DFT results

According to HSE06, a (110) slab of monoclinic lutetium niobate (LuNbO4) (space group C2/m) (11.3-Å-thick slab) has a theoretical band gap of 5.4 eV. At the HSE06 level, a (11-20) slab of hexagonal NbInS2 (niobium indium sulfide) (space group P-6m2) (9.8-Å-thick slab) shows a theoretical band gap of 0.0 eV. At the HISS level, the orthorhombic Mg2La3Pt2AuIn(010) surface (space group Amm2) (19.7-Å-thick slab) shows a theoretical band gap of 0.0 eV. At the HSE12s level, hexagonal La6Pt4CuAuIn6 (space group P-62m) shows a theoretical band gap of 0.0 eV. At the HSE06 level, a film, in (100) orientation, of Y2NBi (slab thickness of about 11 Å, indexed in the ordered cell, Y atoms nearest the surface replaced with La) shows a theoretical band gap of 0.0 eV. According to HSE06, monoclinic Mn5BeTe6 (manganese beryllium telluride) (space group Cm) (remark: not the ground state) has a theoretical band gap of 1.7 eV. At the HSEsol level, a (11-20) slab of trigonal discandium carbide (Sc2C) (space group P-3m1) (9.9-Å-thick slab) shows a theoretical band gap of 0.0 eV. According to MS-B86bl, the monoclinic ordered Mg0.5Cd0.5Te(010) surface (space group C2/m) (4.2-Å-thick slab) has a theoretical band gap of 1.2 eV. According to HISS, the hexagonal Hf2NiAsP(10-10) surface (space group P6_3/mmc) (13.0-Å-thick slab) has a theoretical band gap of 0.0 eV. According to HSE06, the tetragonal ordered Zr0.2Ti0.8(110) surface (space group I4/m) (13.9-Å-thick slab) has a theoretical band gap of 0.0 eV. According to OFR2, the rhombohedral ordered Mg0.2Zn0.8S0.8Te0.2(11-20) surface (space group R3m) (5.9-Å-thick slab) has a theoretical band gap of 2.3 eV. At the PBE0 level, monoclinic ordered Cs1.5Rb0.5Te0.5S0.5Se2 (space group Cm) shows a theoretical band gap of 2.5 eV. According to HSE06, the (001) surface of InSn2 (space group I4/mmm) (7.4 Å film) has a theoretical band gap of 0.0 eV. According to PBEsol+DMFT, the (100) surface of SmCoGe (space group Pnma) (10.9 Å film) (remark: 4f levels left out) has a theoretical band gap of 0.0 eV. At the GAM level, a (010) film of MgCdZnTe3 (about 9 Å thick (on the ordered crystal's own axes), with S for the outermost Te) shows a theoretical band gap of 1.5 eV. At the GW (G0W0 from HSE06) level, orthorhombic KCa2BiO5 (potassium calcium bismuth oxide) (space group Immm) shows a theoretical band gap of 3.9 eV.